At the PBEsol level, GeSb₂Se₂SnTe₃ [Cm] (remark: doubtful: the cell and its end members may not have kept one structure) shows an E_mix (ref. Ge₂Sb₂Se₂Te₃ and Sn₂Sb₂Se₂Te₃, both Cm) of -7.528 meV/atom.